Calculated properties

low-density amorphous InGaZnO4 (5.53 g/cm³), O atom (bonded to 1 In, 1 Ga and 2 Zn; 2.10 Å from the defect) at an O vacancy holding one H (charge +1; as H on metal; the missing O was bonded to 3 Ga and 1 Zn; nearest metals Ga at 2.1 Å, Zn at 2.2 Å, Ga at 2.4 Å, Ga at 2.5 Å and Ga at 3.1 Å); r2SCAN (remark: such values missed their lab check; a learned potential made the glass; the structure isn't a minimum in HSE06); C_Q(¹⁷O): -1.94 MHz; quadrupolar asymmetry parameter η_Q: 0.43